H-modified W(110) (4.7 H nm⁻² added to the bare surface), recoil ejection of H from the surface, 0.85 nm² slab at 0 K, outermost H with 3 bonds to substrate W, launched at 3.329 eV along the outward normal, single run / r2SCAN molecular dynamics / maximum restoring force F_max on H: 2.07 eV/Å / height gained by the hydrogen atom at the force maximum: 0.98 Å / trajectory angle to the surface normal upon detachment of the hydrogen: 33 degrees / surface-parallel component of the H kinetic energy at escape: 0.07 eV / kinetic energy E_k of the slab as the hydrogen atom comes free of the surface: 0.01 eV / Δr_max of the slab atoms as the ejected H comes clear: 0.04 Å
H-modified Cu(111) (18.2 H nm⁻² added to the bare surface), recoil ejection of H from the surface, 0.66 nm² slab at 0 K, outermost H with 3 bonds to substrate Cu, launched at 2.491 eV along the outward normal, single run / r2SCAN molecular dynamics / maximum restoring force F_max on H: 1.98 eV/Å / height gained by the hydrogen atom at the force maximum: 0.80 Å / trajectory angle to the surface normal upon detachment of the hydrogen: 3 degrees / surface-parallel component of the H kinetic energy at escape: 0.00 eV / kinetic energy E_k of the slab as the hydrogen atom comes free of the surface: 0.03 eV / Δr_max of the slab atoms as the ejected H comes clear: 0.06 Å